Computed values

the transition state of the gas-phase oxidative addition MoCl4 + H2S → MoH(SH)Cl4, singlet path by ωB97X-D3(BJ) → breaking sulfur–hydrogen bond distance 1.61 Å, Mayer bond order of the scissile sulfur–hydrogen bond 0.44, bond-forming Mo···S distance 2.38 Å, forming-bond Mo-S Mayer BO 0.97, bond-forming Mo···H distance 1.70 Å, forming-bond Mo-H Mayer BO 0.50
gas-phase transition state leading from RhCl3 and H2S to the oxidative-addition product RhH(SH)Cl3, triplet path by ωB97X-D3(BJ) → breaking sulfur–hydrogen bond distance 2.00 Å, Mayer bond order of the scissile sulfur–hydrogen bond 0.20, bond-forming Rh···S distance 2.24 Å, forming-bond Rh-S Mayer BO 0.99, bond-forming Rh···H distance 1.54 Å, forming-bond Rh-H Mayer BO 0.74
reactant complex of the gas-phase oxidative addition RhCp(CO) + H2S → RhHCp(SH)(CO), multiplicity = 1 by ωB97X-D3(BJ) → length of the S–H bond that is cleaved in the reaction 1.35 Å, MBO(S–H) for the bond broken during the reaction 0.94, Rh-S bond distance (bond that forms during the reaction) 2.28 Å, Mayer bond order of the Rh–S bond formed in the reaction 0.70, Rh-H bond distance (bond that forms during the reaction) 3.01 Å, Mayer bond order of the Rh–H bond formed in the reaction 0.00